reaction RuCp2* → Ru(Cp)* + (Cp)* on Ru(10-15) precovered with 8.9 CO per nm², in-plane cell area 1.69 nm² by r2SCAN+rVV10//rev-vdW-DF2 (remark: the same calculation in rev-vdW-DF2 missed its lab check on clean surfaces' barriers; an adsorbate's ring lies on the surface, and has nearly left its metal; the saddle has no imaginary mode on a rigid slab) → reaction barrier measured from the adsorbed reactant 1.02 eV
MoOCl4(ads) → MoCl4(ads) + O(ads) on Mo(321) at a CO precoverage of 7.2 nm⁻², in-plane cell area 1.11 nm² by optB88-vdW//rev-vdW-DF2 (remark: the same calculation in rev-vdW-DF2 missed its lab check on clean surfaces' barriers; the layer rearranges into a higher form than its reference, and a lower one may exist; it may split as it lands; the saddle has no imaginary mode on a rigid slab; further bonds break past the saddle) → reaction barrier measured from the adsorbed reactant 0.18 eV
the reaction AlI2* → AlI* + I* on Al/Cu-terminated θ-CuAl2(101) by r2SCAN+rVV10//rev-vdW-DF2 (remark: the same calculation in rev-vdW-DF2 missed its lab check) → reaction barrier measured from the adsorbed reactant 0.19 eV
the reaction TiF3* → TiF2* + F* on Si/Ti-terminated C54-TiSi2(131) (axes a < b < c) by RPBE//rev-vdW-DF2 → reaction barrier measured from the adsorbed reactant 1.04 eV
breakdown of CCCHCO already adsorbed on rhodium (100) into CHCC* and CO* by rev-vdW-DF2 (remark: this method missed its lab check) → reaction barrier measured from the adsorbed reactant 0.50 eV
*CH3O → *CH3 + *O over Ir(100) by RPBE//rev-vdW-DF2 → reaction barrier measured from the adsorbed reactant 1.70 eV
transfer of one hydrogen atom from SiH3CH3* to the surface, leaving SiH2CH3*, on Cl-modified NiSi(111) (Ni/Si-terminated, 6.9 preadsorbed Cl/nm²), in-plane cell area 1.16 nm² by r2SCAN+rVV10//rev-vdW-DF2 (remark: the same calculation in rev-vdW-DF2 missed its lab check on clean surfaces' barriers; the saddle has no imaginary mode on a rigid slab; the surface itself rearranges) → reaction barrier measured from the adsorbed reactant 0.10 eV
reaction Ni(dmap)* → Ni* + dmap* on Al-terminated NiAl(100), dmap: 1-dimethylamino-2-propoxide by optB88-vdW//rev-vdW-DF2 (remark: the same calculation in rev-vdW-DF2 missed its lab check) → reaction barrier measured from the adsorbed reactant 0.62 eV
the reaction SiHCl3* → SiHCl2* + Cl* on Si-terminated tetragonal MoSi2(112) precovered with 14.5 F per nm², 1.24 nm² cell by r2SCAN+rVV10//rev-vdW-DF2 (remark: the same calculation in rev-vdW-DF2 missed its lab check on clean surfaces' barriers; the surface itself rearranges; the layer has a lower arrangement that the search missed; the layer rearranges into a higher form than its reference, and a lower one may exist; may include a further rebuilding of the surface) → reaction barrier measured from the adsorbed reactant 3.40 eV